Calculated properties

## planar-constrained hexagonal h-ZnO with 33.3% of the cations replaced by Mn, stress-free, one quasi-random Zn32Mn16O48 cell
r2SCAN+rVV10 results
mean qB(Zn): 1.30 e
mean qB(Mn): 1.46 e
mean qB(O): -1.35 e